First-principles data

EuAl2O(BO3)2 in R32
functional: r²SCAN shifted to the HSE06 gap
direct absorption onset at α = 1 μm⁻¹: 4.50 eV
theoretical absorption onset energy minus bandgap: 1.67 eV
direct absorption onset at α = 10 μm⁻¹: 4.66 eV
direct absorption coefficient at 589 nm: 0.00 per μm
limiting efficiency of a 0.5-micrometre-thick solar cell based on the direct absorption spectrum: 1.2 %

Li<sub>2</sub>CeN<sub>2</sub> in P-3m1
functional: r²SCAN shifted to the HSE06 gap
direct absorption onset at α = 1 μm⁻¹: 2.83 eV
theoretical absorption onset energy minus bandgap: 0.12 eV
direct absorption onset at α = 10 μm⁻¹: 3.07 eV
direct absorption coefficient at 589 nm: 0.00 per μm
limiting efficiency of a 0.5-micrometre-thick solar cell based on the direct absorption spectrum: 6.3 %

RbBrF<sub>2</sub> in P6<sub>3</sub>/mmc
functional: r²SCAN shifted to the HSE06 gap
direct absorption onset at α = 1 μm⁻¹: 6.91 eV
theoretical absorption onset energy minus bandgap: 2.31 eV
direct absorption onset at α = 10 μm⁻¹: 7.01 eV
direct absorption coefficient at 589 nm: 0.00 per μm
limiting efficiency of a 0.5-micrometre-thick solar cell based on the direct absorption spectrum: 0.0 %

Na<sub>2</sub>Ga<sub>2</sub>SiS<sub>6</sub> in Fdd2
functional: r²SCAN shifted to the HSE06 gap
direct absorption onset at α = 1 μm⁻¹: 4.25 eV
theoretical absorption onset energy minus bandgap: 0.23 eV
direct absorption onset at α = 10 μm⁻¹: 4.63 eV
direct absorption coefficient at 589 nm: 0.00 per μm
limiting efficiency of a 0.5-micrometre-thick solar cell based on the direct absorption spectrum: 0.0 %

CmOBr in P4/nmm
functional: r²SCAN+rVV10 shifted to the HSE06 gap
direct absorption onset at α = 1 μm⁻¹: 5.35 eV
theoretical absorption onset energy minus bandgap: 0.11 eV
direct absorption onset at α = 10 μm⁻¹: 5.64 eV
direct absorption coefficient at 589 nm: 0.00 per μm
limiting efficiency of a 0.5-micrometre-thick solar cell based on the direct absorption spectrum: 0.0 %

cesium fluorosulfate in P2<sub>1</sub>/c
functional: r²SCAN shifted to the HSE06 gap
direct absorption onset at α = 1 μm⁻¹: 8.68 eV
theoretical absorption onset energy minus bandgap: 1.25 eV
direct absorption onset at α = 10 μm⁻¹: 9.67 eV
direct absorption coefficient at 589 nm: 0.00 per μm
limiting efficiency of a 0.5-micrometre-thick solar cell based on the direct absorption spectrum: 0.0 %

ZnFeTi(PO4)3 in R3c
functional: r²SCAN+U shifted to the HSE06 gap
direct absorption onset at α = 1 μm⁻¹: 4.34 eV
theoretical absorption onset energy minus bandgap: 0.19 eV
direct absorption onset at α = 10 μm⁻¹: 4.42 eV
direct absorption coefficient at 589 nm: 0.00 per μm
limiting efficiency of a 0.5-micrometre-thick solar cell based on the direct absorption spectrum: 0.0 %

sodium tetrachlorobismuthate in C2/c
functional: r²SCAN+rVV10 shifted to the HSE06 gap
direct absorption onset at α = 1 μm⁻¹: 4.83 eV
theoretical absorption onset energy minus bandgap: 0.01 eV
direct absorption onset at α = 10 μm⁻¹: 4.90 eV
direct absorption coefficient at 589 nm: 0.00 per μm
limiting efficiency of a 0.5-micrometre-thick solar cell based on the direct absorption spectrum: 0.0 %

C<sub>8</sub>H<sub>24</sub>Ge<sub>2</sub>InP in P-1
functional: r²SCAN+rVV10 shifted to the HSE06 gap
direct absorption onset at α = 1 μm⁻¹: 4.92 eV
theoretical absorption onset energy minus bandgap: 0.08 eV
direct absorption onset at α = 10 μm⁻¹: 5.45 eV
direct absorption coefficient at 589 nm: 0.00 per μm
limiting efficiency of a 0.5-micrometre-thick solar cell based on the direct absorption spectrum: 0.0 %

BiAlO<sub>3</sub> in Pcca
functional: r²SCAN shifted to the HSE06 gap
direct absorption onset at α = 1 μm⁻¹: 4.19 eV
theoretical absorption onset energy minus bandgap: 0.69 eV
direct absorption onset at α = 10 μm⁻¹: 4.93 eV
direct absorption coefficient at 589 nm: 0.00 per μm
limiting efficiency of a 0.5-micrometre-thick solar cell based on the direct absorption spectrum: 0.0 %

Tl<sub>3</sub>Mg<sub>2</sub>Cl<sub>7</sub> in Cmmm
functional: r²SCAN+rVV10 shifted to the HSE06 gap
direct absorption onset at α = 1 μm⁻¹: 4.71 eV
theoretical absorption onset energy minus bandgap: 0.22 eV
direct absorption onset at α = 10 μm⁻¹: 5.21 eV
direct absorption coefficient at 589 nm: 0.00 per μm
limiting efficiency of a 0.5-micrometre-thick solar cell based on the direct absorption spectrum: 0.0 %

KAgScCl5 in C2/c
functional: r²SCAN+rVV10 shifted to the HSE06 gap
direct absorption onset at α = 1 μm⁻¹: 4.37 eV
theoretical absorption onset energy minus bandgap: 0.14 eV
direct absorption onset at α = 10 μm⁻¹: 4.71 eV
direct absorption coefficient at 589 nm: 0.00 per μm
limiting efficiency of a 0.5-micrometre-thick solar cell based on the direct absorption spectrum: 0.0 %

K<sub>2</sub>Ca<sub>2</sub>Ge<sub>2</sub>O<sub>7</sub> in P-31m
functional: r²SCAN shifted to the HSE06 gap
direct absorption onset at α = 1 μm⁻¹: 5.72 eV
theoretical absorption onset energy minus bandgap: 0.09 eV
direct absorption onset at α = 10 μm⁻¹: 6.37 eV
direct absorption coefficient at 589 nm: 0.00 per μm
limiting efficiency of a 0.5-micrometre-thick solar cell based on the direct absorption spectrum: 0.0 %

Ba<sub>3</sub>Br<sub>2</sub>F<sub>4</sub> in I4/mmm
functional: r²SCAN shifted to the HSE06 gap
direct absorption onset at α = 1 μm⁻¹: 6.49 eV
theoretical absorption onset energy minus bandgap: 0.25 eV
direct absorption onset at α = 10 μm⁻¹: 7.09 eV
direct absorption coefficient at 589 nm: 0.00 per μm
limiting efficiency of a 0.5-micrometre-thick solar cell based on the direct absorption spectrum: 0.0 %

KEu(SO<sub>4</sub>)<sub>2</sub> in P-1
functional: r²SCAN shifted to the HSE06 gap
direct absorption onset at α = 1 μm⁻¹: 2.78 eV
theoretical absorption onset energy minus bandgap: 0.04 eV
direct absorption onset at α = 10 μm⁻¹: 2.87 eV
direct absorption coefficient at 589 nm: 0.00 per μm
limiting efficiency of a 0.5-micrometre-thick solar cell based on the direct absorption spectrum: 7.3 %

Cs<sub>3</sub>CaCd<sub>2</sub>Br<sub>9</sub> in P-3m1
functional: r²SCAN+rVV10 shifted to the HSE06 gap
direct absorption onset at α = 1 μm⁻¹: 3.56 eV
theoretical absorption onset energy minus bandgap: 0.32 eV
direct absorption onset at α = 10 μm⁻¹: 4.81 eV
direct absorption coefficient at 589 nm: 0.00 per μm
limiting efficiency of a 0.5-micrometre-thick solar cell based on the direct absorption spectrum: 1.1 %